Calculated properties

cubic rhodium (Rh) in Fm-3m, O interstitial defect (Oᵢ), under 1 bar each of H2O and H2, if no compound forms by RPBE on rescaled r²SCAN geometries (remark: the same calculation in r2SCAN missed its lab check on heats of solution) => log10 of the oxygen solubility (atoms per host atom) at 100 °C -51.2, log10 of the oxygen solubility (atoms per host atom) at 400 °C -29.3, log10 of the oxygen solubility (atoms per host atom) at 800 °C -19.0
cubic cobalt aluminide (CoAl) in Pm-3m, O interstitial defect (Oᵢ), under 1 bar of O2, if no compound forms by r²SCAN+rVV10 on rescaled r²SCAN geometries (remark: not checked against measurements; run without spin, though r2SCAN would give the crystal moments) => log10 of the oxygen solubility (atoms per host atom) at 100 °C -5.0, log10 of the oxygen solubility (atoms per host atom) at 400 °C -4.6, log10 of the oxygen solubility (atoms per host atom) at 800 °C -4.3
Ru in P63/mmc, O trapped at a vacancy, vacancies in equilibrium, under 1 bar of O2, if no compound forms by RPBE on rescaled r²SCAN geometries (remark: not checked against measurements) => log10 of the oxygen solubility (atoms per host atom) at 100 °C -27.8, log10 of the oxygen solubility (atoms per host atom) at 400 °C -17.4, log10 of the oxygen solubility (atoms per host atom) at 800 °C -12.5
cubic gold (Au) in Fm-3m, O interstitial defect (Oᵢ), under 1 bar of O2, if no compound forms by DFT-r2SCAN (remark: this method missed its lab check on heats of solution) => log10 of the oxygen solubility (atoms per host atom) at 100 °C -20.5, log10 of the oxygen solubility (atoms per host atom) at 400 °C -13.2, log10 of the oxygen solubility (atoms per host atom) at 800 °C -9.8
cubic aluminum (Al) in Fm-3m, O at a vacancy trap site, vacancies in equilibrium, under 1 bar of O2, if no compound forms by r²SCAN+rVV10 on rescaled r²SCAN geometries (remark: not checked against measurements; beyond the dilute limit, so only a formal value) => log10 of the oxygen solubility (atoms per host atom) at 100 °C 35.5, log10 of the oxygen solubility (atoms per host atom) at 400 °C 18.0, log10 of the oxygen solubility (atoms per host atom) at 800 °C 9.9
cubic platinum dialuminide (PtAl₂) in Fm-3m, O interstitial defect (Oᵢ), under 1 bar each of H2O and H2, if no compound forms by RPBE on rescaled r²SCAN geometries (remark: not checked against measurements; a lower, broken-up form of the interstitial isn't counted) => log10 of the oxygen solubility (atoms per host atom) at 100 °C -13.7, log10 of the oxygen solubility (atoms per host atom) at 400 °C -8.1, log10 of the oxygen solubility (atoms per host atom) at 800 °C -5.3
CuAl2 in I4/mcm, interstitial O, under 1 bar of O2, if no compound forms by DFT-r2SCAN (remark: not checked against measurements; beyond the dilute limit, so only a formal value) => log10 of the oxygen solubility (atoms per host atom) at 100 °C 49.1, log10 of the oxygen solubility (atoms per host atom) at 400 °C 24.9, log10 of the oxygen solubility (atoms per host atom) at 800 °C 13.8
tetragonal Ru₂Al₃ in I4/mmm, O interstitial defect (Oᵢ), under 1 bar each of H2O and H2, if no compound forms by PBEsol on rescaled r²SCAN geometries (remark: not checked against measurements) => log10 of the oxygen solubility (atoms per host atom) at 100 °C -18.6, log10 of the oxygen solubility (atoms per host atom) at 400 °C -11.2, log10 of the oxygen solubility (atoms per host atom) at 800 °C -7.6
cubic cobalt (Co) in Fm-3m, O interstitial defect (Oᵢ), ferromagnetic, under 1 bar each of H2O and H2, if no compound forms by RPBE (remark: this method missed its lab check on heats of solution) => log10 of the oxygen solubility (atoms per host atom) at 100 °C -33.7, log10 of the oxygen solubility (atoms per host atom) at 400 °C -19.6, log10 of the oxygen solubility (atoms per host atom) at 800 °C -12.9
cubic scandium trialuminide (Al₃Sc) in Pm-3m, O interstitial defect (Oᵢ), under 1 bar each of H2O and H2, if no compound forms by DFT-r2SCAN (remark: not checked against measurements; beyond the dilute limit, so only a formal value) => log10 of the oxygen solubility (atoms per host atom) at 100 °C 8.4, log10 of the oxygen solubility (atoms per host atom) at 400 °C 3.8, log10 of the oxygen solubility (atoms per host atom) at 800 °C 1.8
Mo in Im-3m, O trapped at a vacancy, vacancies in equilibrium, under 1 bar of O2, if no compound forms by r²SCAN+rVV10 on rescaled r²SCAN geometries (remark: not checked against measurements) => log10 of the oxygen solubility (atoms per host atom) at 100 °C -5.7, log10 of the oxygen solubility (atoms per host atom) at 400 °C -4.8, log10 of the oxygen solubility (atoms per host atom) at 800 °C -4.4
hexagonal zirconium (Zr) in P6₃/mmc, O interstitial defect (Oᵢ), under 1 bar of O2, if no compound forms by DFT-r2SCAN (remark: this method missed its lab check on heats of solution; beyond the dilute limit, so only a formal value) => log10 of the oxygen solubility (atoms per host atom) at 100 °C 76.7, log10 of the oxygen solubility (atoms per host atom) at 400 °C 40.5, log10 of the oxygen solubility (atoms per host atom) at 800 °C 23.8
cubic copper (Cu) in Fm-3m, O at a vacancy trap site, vacancies in equilibrium, under 1 bar of O2, if no compound forms by PBEsol on rescaled r²SCAN geometries (remark: not checked against measurements) => log10 of the oxygen solubility (atoms per host atom) at 100 °C -10.2, log10 of the oxygen solubility (atoms per host atom) at 400 °C -7.1, log10 of the oxygen solubility (atoms per host atom) at 800 °C -5.6
cubic palladium (Pd) in Fm-3m, O interstitial defect (Oᵢ), under 1 bar each of H2O and H2, if no compound forms by r²SCAN+rVV10 on rescaled r²SCAN geometries (remark: the same calculation in r2SCAN missed its lab check on heats of solution; run without spin, though r2SCAN would give the crystal moments) => log10 of the oxygen solubility (atoms per host atom) at 100 °C -39.8, log10 of the oxygen solubility (atoms per host atom) at 400 °C -22.9, log10 of the oxygen solubility (atoms per host atom) at 800 °C -14.9
cubic tantalum carbide (TaC) in Fm-3m, O interstitial defect (Oᵢ), under 1 bar of O2, if no compound forms by RPBE on rescaled r²SCAN geometries (remark: not checked against measurements) => log10 of the oxygen solubility (atoms per host atom) at 100 °C -38.8, log10 of the oxygen solubility (atoms per host atom) at 400 °C -23.5, log10 of the oxygen solubility (atoms per host atom) at 800 °C -16.4
W in Pm-3n, interstitial O, under 1 bar each of H2O and H2, if no compound forms by DFT-r2SCAN (remark: this method missed its lab check on heats of solution) => log10 of the oxygen solubility (atoms per host atom) at 100 °C -28.8, log10 of the oxygen solubility (atoms per host atom) at 400 °C -17.1, log10 of the oxygen solubility (atoms per host atom) at 800 °C -11.4